DFT results

Calculations on CCH2CH2C* + O* -> CCH2CHC* + OH* on Ru (0001) with rev-vdW-DF2 (remark: this method missed its lab check) yield an activation energy relative to the separately adsorbed reactants of 1.53 eV.

With DFT (PBEsol), we obtain for polar o-HfO2 with 6.25% of the cations replaced by Y and 1.56% of the O sites left vacant as compensation ((111) growth plane, +1% biaxial strain, disorder represented by a single quasi-random Hf30Y2O63 supercell) (remark: not checked against measurements) a cell parameter a of 5.259 angstrom, a lattice constant b of 5.054 angstrom and a c-axis lattice parameter of 5.091 angstrom.

Calculations on a substitutional antimony impurity at the silicon site (Sb_Si) in tetragonal ordered Ge0.25Si0.75 (P-4m2) (ordered alloy, Wyckoff position 2g with 2 Si and 2 Ge neighbors at an average distance of 2.38 Å, most favorable growth conditions for this defect, Δμ_Sb = 0 eV, Δμ_Si = 0 eV) with r2SCAN with HSE06 band edges (remark: not checked against measurements) yield a defect formation energy ΔH_D,q (q = +1, E_F = E_V) of 0.15 eV and a midgap formation energy of 0.61 eV.

With optB88-vdW//r2SCAN+rVV10, we obtain for the reaction Mo(CO)6 → Mo(CO)5* + CO at a full inhibitor layer of butanal (bound by butanal → C4H8O*; 0.9 per nm²) on NH2/NH-terminated amorphous Si3N4 (4.3 NH2/nm², 4.3 NH/nm²) (1.16 nm² of surface per supercell) (remark: not checked against measurements; its edge-sharing tetrahedra may be unusually reactive; one patch of a glass that a learned potential made; the slab has a lower form) an E_TS − E(separated reactants) of 0.35 eV, an activation barrier relative to the adsorbed state of 1.10 eV, a change in transition-state energy due to the inhibitor (inhibited − uninhibited, most favorable site on each) of -0.08 eV, a reaction energy to the adsorbed products, relative to the separated reactants of -0.27 eV and an energy of the separated products relative to the separated reactants of -0.07 eV.

Calculations on the SiHCl2* → SiCl2* + H* step on ruthenium/silicon-terminated CsCl-type RuSi(110) with optB88-vdW//rev-vdW-DF2 (remark: the same calculation in rev-vdW-DF2 missed its lab check) yield an activation energy from the adsorbed reactant of 0.46 eV.

Calculations on an isolated system of one neutral beryllium atom and one neutral sodium atom (lowest-lying state found, central collision (b = 0), energy in the centre-of-mass frame) with scalar-relativistic Hartree-Fock (remark: not checked against measurements) yield an apsis of the collision at 1000 eV of 0.2092 angstrom and an apsis of the collision at 3000 eV of 0.1114 angstrom.

Calculations on the etch step H2O2(g) → OH (on its neighbour Si) + OH (on the site's own Si), with the surface's Si-Si (the named bond) parted, which frees SiF3(OH) (the first reaction of H2O2 near the Si-Si back bond of (*Si)SiF3; once the site has reacted with 2 HF) on Si(111):H with one H per top Si (periodic surface cell, 1.15 nm² in area) with r2SCAN+rVV10 (remark: not checked against measurements) yield a binding energy of the reactant on the surface before reaction (negative if bound) of -0.31 eV and a reaction energy relative to the separated reactants of -5.67 eV.

With optB88-vdW//r2SCAN+rVV10, we obtain for the reaction [C4H12NSi]* + Ru(C6H6)(chd) → [C4H12NSi]Ru(C6H6)* + chd (Ru(C6H6)(chd) = (benzene)(1,3-cyclohexadiene)ruthenium) at a full inhibitor layer of bis(dimethylamino)dimethylsilane (bound by SiMe2(NMe2)2 + H* → SiC4H12N* + C2H7N; 2.1 per nm²) on OH-terminated amorphous SiO2 (4.1 OH nm⁻²) (1.45 nm² of surface per supercell) (remark: not checked against measurements; one patch of a glass that a learned potential made; the separated products may be too high; the slab has a lower form) an energy of the separated products relative to the separated reactants of 2.35 eV.